Calculated properties

Crystal & Case & Method & Remark & Angle of the mode eigenvector to a ⟨100⟩ axis at the defect's phosphorus atom [degrees] \\
\hline
zinc-blende InP & P antisite on the In site neighboring a Mg atom occupying an In lattice site, charge +1, Cs symmetry, local vibrational mode: the 2nd highest of 12 found about its light atoms & DFT-r2SCAN & further local modes may be missing & 24 \\